First-principles data

| Formula | Case | Method | Remark | Result |
|---|---|---|---|---|
| gas-phase dissociation ZrCl3(OPh)⁻ → ZrCl2(OPh)⁻ + Cl | - | ωB97M-V//ωB97X-D3(BJ) | not checked against measurements | fragmentation energy at 0 K 5.10 eV |
| interstitial H near the interface of amorphous SiO2 on amorphous InGaZnO4 (model 2) | d = 3.5 Å from interface 2 into a-InGaZnO4, bonding: 1 O (q = +1), 1 Ga + 1 In (q = -1) | hybrid DFT (HSE06) | one site in one model; a charge may be bound only by the small cell | M_tot (spin) for charge state 0 1 μB; shortest bond length of the H atom, to Ga, charge state 0 1.692 Å; IAO atomic charge of H for the defect in charge state 0 -0.21 e; largest Hirshfeld atomic magnetic moment, on O, in charge state 0 0.64 μB |
| α-AlF3(01-12) + 1 AlF3 | ligand transfer F* + BBr3 → Br* + BFBr2, which hands Br to the added Al atom (originally bonded to 5 F), surface unit cell of 1.92 nm² | RPBE//r2SCAN+rVV10 | r2SCAN+rVV10 missed its lab check on barriers; the barrier may be largely the molecule's release from another site | barrier height measured from the adsorbed state 0.55 eV; transition-state energy vs. reactants at infinite separation 0.80 eV; barrier for the reverse step, starting from the adsorbed products 0.82 eV; overall energy barrier, desorption included (largest energy rise from any state to any later state) 0.80 eV |
| a single Cu adatom on Cu(100) with Ru in a quarter of its top layer | - | transition-state theory on PBEsol | not checked against measurements; the added element's arrangement is assumed | surface-diffusion hop rate per path, lowest-barrier direction, 25 °C 97 s⁻¹; surface-diffusion hop rate per path, lowest-barrier direction, 100 °C 13000 s⁻¹; surface-diffusion hop rate per path, lowest-barrier direction, 250 °C 3.4e+06 s⁻¹; surface-diffusion hop rate per path, lowest-barrier direction, 400 °C 7.4e+07 s⁻¹ |
| perovskite-type SrTiO3 in which barium replaces 1 of the strontium atoms in 4 formula units | stress-free, space group Pm, pseudocubic axes a ≤ b ≤ c, single domain at 0 K and fixed strain | DFT-PBEsol | the same calculation in r2SCAN+rVV10 missed its lab check; a lower form of the perovskite cell exists; seems to include a switch that may be irreversible; the cell is polar, so this may be a frozen ferroelectric's response; omits the quantum motion that keeps real SrTiO3 non-polar | a-axis large-signal dielectric constant κ for a ±1 MV/cm field swing 251; dielectric polarisation induced along a by a 1 MV cm⁻¹ field in the lower-permittivity sense 11.89 μC cm⁻²; stored energy density at 1 MV/cm along a (stiffer field polarity) 4.58 J/cm³; induced polarization P_ind (1 MV/cm, E ∥ a, softer sense) 32.46 μC cm⁻²; stored energy density ∫E dP from 0 to 1 MV/cm along a, in the softer sense 4.20 J/cm³ |
| amorphous Al2O3 layer contacted on both sides by Ru(0001) | Al atom (bonded to 5 O at 1.80 to 1.91 Å; 3.9 Å into the amorphous Al2O3 from the electrode's outer plane) in a stack | r2SCAN ΔSCF | atoms' shifts narrowly missed their lab check; one small model of the interface; the stack has a lower, rebuilt form; the oxide's binding energies are probably too high | Al 2p binding energy relative to the Fermi level, calibrated to one measured line 74.49 eV |
| MgSiO3 (amorphous) | reaction Mg-O + H2O → Mg-OH + H-O of one molecule with one Mg-O bond, at one 1.97 Å bond picked for a low transition state and for a low product, with the attacked Mg bonded to 4 O, and the leaving O to 1 Si and 2 Mg at angles of 91° and 141° to the bond | r2SCAN+rVV10 | this method missed its lab check on reaction energies; a learned potential made the glass; other bonds change too; the search is unsure in glasses with a metal; the attacked bond doesn't fully break | product-state energy with the free molecule plus empty glass as the zero of energy (negative = more stable) -1.14 eV |
| gas-phase reaction Ir(C5Me5)(cod) + NH3 → Ir(NH2)(cod) + C5Me5H | cod: 1,5-cyclooctadiene | ωB97M(2)//PBE0-D3(BJ) | not checked against measurements; a species has a lower, rearranged form | enthalpy of reaction at 298 K 272.5 kJ/mol |
| non-crystalline SiO2 with 4.1 surface OH groups per square nanometer | Hf(NO3)4 adsorbed on a full inhibitor layer of bis(dimethylamino)dimethylsilane (bound by SiMe2(NMe2)2 + H* → SiC4H12N* + C2H7N; 2.1 per nm²), less one molecule per cell,, 1.45 nm² surface unit cell | transition-state theory on optB88-vdW//r2SCAN+rVV10 | not checked against measurements; one patch of a glass that a learned potential made; the reference layer relaxed to a lower form; the slab has a lower form; with estimated vibrations | Arrhenius parameter Ea of molecular desorption at 250 °C 0.99 eV; log10(k_des/s⁻¹) for molecular desorption at 150 °C 5.9; log10(k_des/s⁻¹) for molecular desorption at 250 °C 8.2; log10(k_des/s⁻¹) for molecular desorption at 350 °C 9.7 |
| gas-phase ion-pair formation e⁻ + BMe2(OH2) → BMe2⁻ + H2O⁺ + e⁻ | - | PBE0-D3(BJ)//ωB97X-D3(BJ) | not checked against measurements | thermodynamic threshold energy at 0 K 12.74 eV |
| SiMe3(OMe) adsorbed on Si(100)-(2×1), with one OH and one H on each dimer, and every OH on the same side of the row | molecular adsorption, coverage 0.85 nm⁻² | ωB97M-V//r2SCAN+rVV10 | not checked against measurements | ΔE_ads (negative means binding) -0.71 eV |
| an isolated pair of neutral H and N atoms | lowest electronic state found, head-on collision, by centre-of-mass energy | scalar-relativistic r2SCAN | not checked against measurements | distance of closest approach at 1 eV 0.707 Å; distance of closest approach at 3 eV 0.664 Å; distance of closest approach at 10 eV 0.573 Å; distance of closest approach at 30 eV 0.4487 Å; distance of closest approach at 100 eV 0.2929 Å; distance of closest approach at 300 eV 0.1625 Å |